We ran HSE on tetragonal AcMgTe (space group I4/mmm) and found that its calculated band gap is 0.00 eV.

When hexagonal Sc2Co12P7 (space group P-6) is calculated with r²SCAN, the ρ_calc is 7.08 g/cm3, the decomposition energy ΔEd (compound minus competing phases) is 1 meV/atom, the atomisation energy per atom is 4.95 eV per atom and the electronic DOS g(EF) is 0.35 per eV per atom.

When tetragonal Ag2HgSiTe4 (space group I-4) (carriers: holes) is calculated with HSE06 with spin-orbit coupling where it matters, averaged at 300 K, over all directions, the average effective mass of holes with the HSE06 hybrid functional is 0.52 m₀.

When the hexagonal ZrBeSi(10-12) surface (space group P6_3/mmc) is calculated with r²SCAN, the work function Φ is 4.40 eV.

We ran r²SCAN on SrNiSn4 (space group Cmcm) and found that its net magnetic moment μ is 0.00 μB/atom.

When monoclinic Ba3Ag2S4 (space group C2/m) is calculated with DD-r²SCANH with spin-orbit coupling, the calculated band gap is 3.16 eV.

When TlAg7Al8S16 (space group I-4) is calculated with r²SCAN, the volume per atom is 21.8 Å³/atom.

We ran the study of a defect (r²SCAN+rVV10, against HSE06's band edges, with one trapped carrier's self-interaction removed) on Li replacing In (LiIn) in tetragonal Ba4In2Te2Se5 (space group P4/mbm) and found that its defect formation energy (DFE) with EF at the center of the band gap, under defect-favoring growth conditions is 0.17 eV.